Simulation summary

Compound & Space group & Case & Functional & Remark & Result \\
\hline
P63/mcm Ti5Si3(10-11) on P31c Si3N4(10-10) & - & - & r²SCAN+rVV10 & - & shortest nearest-neighbour distance across the interface 1.94 angstrom; interface dipole -0.613 eV \\
P-4m2 Ga2AsP(100) [zincblende (110)] on Fdd2 Sr3As4(010) & - & - & r²SCAN+rVV10 & - & W$_{sep}$ 0.815 J m⁻²; shortest nearest-neighbour distance across the interface 2.47 angstrom; interface dipole 1.37 eV \\
film of InP (110) (F-43m) on MgWO$_4$ (110) (P2/c) & - & - & r²SCAN+rVV10 with HSE06 band edges & - & VBO (film − the substrate) 3.01 eV; CBO (film − the substrate) -0.424 eV \\
SrTiO$_3$ (100) (Pm-3m)/CuBr (100) (F-43m), fit 2 & - & - & r²SCAN+rVV10 & - & W$_{sep}$ 0.816 J m⁻²; shortest nearest-neighbour distance across the interface 1.86 angstrom; interface dipole -2.25 eV \\
CaHfO$_3$/Ca$_{0.5}$Pb$_{0.5}$HfO$_3$ heterojunction on a (001) KNbO$_3$ substrate & - & - & a dielectric-dependent hybrid + SOC & - & VBO (first layer − the second layer) -1.41 eV; calculated bandgap of the first layer 6.68 eV; calculated bandgap of the second layer 4.34 eV \\
NaN$_3$ (01-12) (R-3m) covered by Be (10-10) (P6$_3$/mmc) & - & - & r²SCAN+rVV10 with HSE06 band edges & this method failed a lab check: a barrier's change between two metals on one substrate & electron injection barrier 1.88 eV; hole injection barrier 3.36 eV \\
Ga in Pt at 900 K & - & - & DFT-r2SCAN & - & free energy of grain boundary segregation -0.025 eV; E$_{seg}$ at the most stable site -0.536 eV; lattice volume expansion per solute atom -1.34 Å^3 \\
film of Ca$_3$AsN (110) (Pnma) on ZnO (0001)A (P6$_3$mc) & - & - & r²SCAN+rVV10 with HSE06 band edges & - & VBO (film − the substrate) 2.10 eV; CBO (film − the substrate) 1.21 eV \\
SrAgP (10-10) (P6$_3$/mmc) covered by BaNb$_7$O$_9$ (001) (P4/mmm) & - & - & r²SCAN+rVV10 with HSE06 band edges & this method failed a lab check: a barrier's change between two metals on one substrate & electron injection barrier 0.159 eV; hole injection barrier 0.784 eV \\
P4/nmm BiOI(001) on F-43m InP(110) & - & - & r²SCAN+rVV10 & - & W$_{sep}$ 0.253 J m⁻²; shortest nearest-neighbour distance across the interface 3.50 angstrom; interface dipole -0.397 eV \\
1L-HfSe$_2$/1L-PtTeSe & - & - & r²SCAN+rVV10 & - & adhesion energy 14.3 meV/Å²; d$_{int}$ 3.38 angstrom; interface dipole -0.0252 eV \\
Fm-3m PbTe(110) on I-42d CuInS2(110) & - & - & r²SCAN+rVV10 with HSE06 band edges & - & VBO (film − the substrate) 0.151 eV; CBO (film − the substrate) -0.652 eV \\
Cu (111) (Fm-3m)/ScPO$_4$ (100) (I4$_1$/amd) & - & - & r²SCAN+rVV10 & this method failed a lab check: work of separation & W$_{sep}$ 0.662 J m⁻² \\
Ag (001)/MoN (10−10) & - & - & r²SCAN+rVV10 & - & W$_{sep}$ 1.48 J m⁻²; work of adhesion W$_{ad}$ (at most 2γ_metal) 1.48 J m⁻²; Young's contact angle 81.9 degrees; metal–substrate distance 2.05 angstrom \\
interface between PtGa$_2$ and GaSb (001) & - & - & r²SCAN with HSE06 band edges & this method failed a lab check: a barrier's change between two contacts on one III–V crystal; this method failed a lab check: a barrier's change between two nitrides or other such compounds on Si or Ge & electron injection barrier 0.360 eV; hole injection barrier 0.178 eV \\
Ta (110) (Im-3m)/PbTiO$_3$ (100) (P4mm) & - & - & r²SCAN+rVV10 & - & shortest nearest-neighbour distance across the interface 2.03 angstrom; interface dipole 1.54 eV \\
K$_{0.5}$Na$_{0.5}$TaO$_3$/KTaO$_3$ heterojunction on a (001) LaScO$_3$ substrate & - & - & a dielectric-dependent hybrid + SOC & - & VBO (first layer − the second layer) 0.0184 eV; calculated bandgap of the first layer 3.73 eV; calculated bandgap of the second layer 3.65 eV \\
I-42d AgAlTe2(101) on P63/mmc MnTe(11-20) & - & - & r²SCAN+rVV10 with HSE06 band edges & - & VBO (film − the substrate) -0.644 eV; CBO (film − the substrate) 0.253 eV \\
Pm-3m YbHg(100) on I41/a CaWO4(001) & - & - & r²SCAN+rVV10 with HSE06 band edges & this method failed a lab check: a barrier's change between two metals on one substrate & electron injection barrier 0.390 eV; hole injection barrier 5.19 eV \\
LaYO$_3$ (001) (Pnma) covered by PdCoO$_2$ (01-12) (R-3m) & - & - & r²SCAN+rVV10 with HSE06 band edges & this method failed a lab check: a barrier's change between two metals on one substrate & electron injection barrier 4.07 eV; hole injection barrier 2.28 eV \\
film of CsICl$_2$ (10-11) (R-3m) on ThNiSn (110) (F-43m) & - & - & r²SCAN+rVV10 with HSE06 band edges & - & VBO (film − the substrate) -1.81 eV; CBO (film − the substrate) 1.16 eV \\
Sr2Nb2O7 & Fd-3m & (111) surface & DFT-r2SCAN & - & specific surface energy 1.20 J m⁻² \\
Ag (100) (Fm-3m)/TlBiTe$_2$ (10-14) (R-3m) & - & - & r²SCAN+rVV10 & this method failed a lab check: work of separation & W$_{sep}$ 1.07 J m⁻² \\
1L-ZrS$_3$/1L-GaGeTe & - & - & r²SCAN+rVV10 with HSE06 band edges & this method failed a lab check: barrier for holes & VBO (bottom layer − the top layer) 1.20 eV \\